DFT results

r²SCAN run on Cd2SSe (I212121), neutral S vacancy (site 1 of 2), 32-atom cell, from the pure elements finished: formation energy E_f = 3.11 eV
r²SCAN run on CrUC₂ (#62), point defect Si_C (6-fold site), site fraction 1/16 finished: substitution energy E_sub = 2.34 eV
GGA-PBEsol run on SnNiPd (#11) finished: theoretical energy band gap = 0.00 eV
GGA-PBEsol run on MnRuNiAl (F-43m), (110) surface, 8.2 Å film finished: theoretical energy band gap = 0.00 eV
r²SCAN run on YAlSi (I41md), neutral Si-on-Al antisite, 30-atom cell finished: DOS within ~0.4 eV of E_F = 0.290 states/eV per atom
LDA run on AlZn₂Ag₄ (#65), neutral point defect Agᵢ, 28-site supercell (remark: doubtful: the cells may differ in a second way, such as a distortion that only some of them made, so their differences needn't come from the stated change) finished: DOS within ~0.4 eV of E_F = 0.256 states/eV per atom
HISS run on AgCs₂Cl (#63), (001)-oriented surface, 14.6 Å thick (remark: doubtful: the gap is so narrow that the bands may be crossed or inverted) finished: theoretical lowest direct band-gap energy E_dir = 0.087 eV
r²SCAN+SOC run on InAg₂ (#63) finished: theoretical energy band gap = 0.00 eV
MACE-MPA-0 (machine-learned potential) run on Sc₆SeS₅ (#12), point defect P_S (site 2 of 3), site fraction 1/20 finished: substitution energy E_sub = 0.39 eV
MS-PBEl run on ZrPd14In (P4/mmm) finished: DOS within ~0.4 eV of E_F = 1.054 states/eV per atom
r²SCAN run on TaTiMg (#129), (110)-oriented surface, 4.6 Å thick finished: surface energy γ = 1.76 J/m2
HSE06 run on ordered In₀.₅Al₀.₅As₀.₅Sb₀.₅ (#156), point defect Mg_In (next to 1 As and 3 Sb), site fraction 1/8 finished: substitution energy E_sub = -0.11 eV
PET-OMAD-S (machine-learned potential) run on ordered Cd₀.₅Hg₀.₅S₀.₂₅Se₀.₇₅ (#6), neutral point defect V_Cd (next to 1 S and 3 Se), relative to the pure elements, supercell of 32 atoms finished: formation energy E_f = 2.95 eV
OFR2 run on Al₆RhGe₂ (#157), neutral point defect V_Ge, 54-site supercell finished: DOS within ~0.4 eV of E_F = 0.254 states/eV per atom
HSE06 run on CrFrSe₂ (#160), point defect As_Se (site 1 of 2), site fraction 1/14 finished: total magnetization of the cell = 20 Bohr magnetons, largest on-site spin moment = 3.279 Bohr magnetons
rev-vdW-DF2 run on V3SiC (Cmcm) finished: DOS within ~0.4 eV of E_F = 0.638 states/eV per atom
MACE-MPA-0 (machine-learned potential) run on Al₃CuLiNiZr₃ (#190) finished: G_H = 50.46 GPa, polycrystalline Young's modulus (Hill) = 131.2 GPa, maximum phonon frequency at Γ (simulation cell) = 424.7 cm-1, mixing energy relative to Zr₃NiCu₂Al₃ and Zr₃NiLi₂Al₃ in the P6̄2m structure = 5.230 meV atom⁻¹, Poisson's ratio ν_H in the Hill approximation = 0.300, longitudinal wave speed c_L in a polycrystal = 5.725 km/s
HSE12 run on Ga₆Ni₅ (#12) finished: DOS within ~0.4 eV of E_F = 0.269 states/eV per atom
HSE06 run on ZnHgSe2 (Cm) finished: average volume per atom = 26.1 A^3/atom
PBEsol+SOC run on CeTeCl, (001) film, approx. thickness 8 Å, O instead of the outermost Te finished: net magnetization = 0.31 μB per atom
r²SCAN run on Ni₂Pt₅Fe₃ (#10) finished: average volume per atom = 13.6 A^3/atom
PBEsol+DMFT run on VMg₃O₄ (#65), point defect Ca_Mg (site 1 of 2), site fraction 1/12 finished: maximum long-time d-shell magnetic moment in the paramagnetic phase = 2.914 Bohr magnetons, largest instantaneous d-shell magnetic moment = 2.989 Bohr magnetons
r²SCAN+D3(BJ) run on ordered GeTe₀.₂₅S₀.₇₅Se (#1) finished: m_e* = 0.53 m_e
r²SCAN+SOC run on Ga₂BP₃ (#8), (010)-oriented surface, 10.9 Å thick (remark: doubtful: it includes the strain energy of another functional's geometry) finished: surface energy γ = 0.92 J/m2
r²SCAN+rVV10 run on AlCu₂BSe₄ (#82), point defect Ge_B, site fraction 1/4 finished: substitution energy E_sub = 0.78 eV
HSE06 run on LaSbP₂ (#8), (010)-oriented surface, 4.0 Å thick finished: valence band maximum below the vacuum level = 5.65 eV
WC run on YCa₃ (#129), (101)-oriented surface, 11.1 Å thick finished: vacuum work function = 1.61 eV
GGA-PBEsol run on LiCsTeBr₂Cl₄ (#5) finished: formation energy per atom = -1.24 eV per atom
LDA run on ordered In₀.₂₅Al₀.₇₅As₀.₁₂₅Sb₀.₈₇₅ (#156), neutral point defect Sb_In (next to 3 As and 1 Sb), relative to the pure elements, supercell of 48 atoms (remark: doubtful: it includes the strain energy of another functional's geometry) finished: formation energy E_f = 1.41 eV
HSE06+D3(BJ) run on VSe₂H (#160), sheet, 5-layer slab finished: theoretical lowest direct band-gap energy E_dir = 2.400 eV
r²SCAN run on W₄Ti₃ (#166), (0001)-oriented surface, 6.3 Å thick finished: surface energy γ = 3.44 J/m2
HSE06 run on ordered GaP₀.₂As₀.₆Sb₀.₂ (#8), (010)-oriented surface, 6.0 Å thick finished: theoretical lowest direct band-gap energy E_dir = 1.200 eV